First-principles data

Calculations on KAm2NbO6 (C2/m) with r²SCAN yield a m_e* along a of 4.6 m_0 and an electron effective mass along b of 10 m_0.
With r²SCAN, we obtain for Rb2IrF6 (P-3m1) an in-plane electron effective mass m*_ab of 18 m_0.